Computed values

Compound, Symmetry, Functional, Permittivity at 633 nm (ε1), Permittivity at 633 nm (ε2)
BaNi2As4, I4/mmm, r2SCAN meta-GGA, -3.2, 16
CoNi2Al3, P4/mmm, r2SCAN meta-GGA, 0.08, 8.7
Ti2Ta2In, I4/mmm, r2SCAN meta-GGA, -5.0, 23
LiAu₂, Cmcm, r2SCAN meta-GGA, -12, 13
Ru3AlGe2, Cmmm, r2SCAN meta-GGA, 8.9, 9.9
HfZr₂NbN₄, P2/m, r2SCAN meta-GGA, -18, 5.8
Y3PtGa3, C2/m, r2SCAN meta-GGA, -1.3, 13
LaRuAl₄Si₂, P4/mmm, r2SCAN meta-GGA, -0.20, 24
Y₃Ag₄Ge₂Si₂, Immm, r2SCAN meta-GGA, 9.0, 18
Zr6RuRh5, Cmmm, r2SCAN meta-GGA, -1.6, 12
Ti6VIr5, Cmmm, r2SCAN meta-GGA, -2.6, 32
ZrPd6Pt5, Immm, r2SCAN meta-GGA, -13, 26
Pd₉PtBi₂, P4/mmm, r2SCAN meta-GGA, -6.7, 28
Zr₂AgSn, P4/mmm, r2SCAN meta-GGA, 0.76, 12
CaCu5-type YCu5, P6/mmm, r2SCAN meta-GGA, -8.7, 10
TlAg₂TeBr₈, P2/m, r²SCAN+rVV10, 8.7, 4.0
VRh₆Al, P4/mmm, r2SCAN meta-GGA, -22, 47
ScZrAg₆, Pmm2, r2SCAN meta-GGA, -2.7, 17
Mg₂Ni₂Al₃, C2/m, r2SCAN meta-GGA, 1.9, 22
D019 Mg₀.₂₅Cd₀.₇₅, -, r2SCAN meta-GGA, -36, 21
BaMg2In4Al, R-3m, r2SCAN meta-GGA, -18, 25
CsSe₂, C2/c, r²SCAN+rVV10, 3.6, 5.1
La2Pt3Zn4In, P-4m2, r2SCAN meta-GGA, -7.2, 14
Ti4Fe3Pd, P4/mmm, r2SCAN meta-GGA, -2.4, 19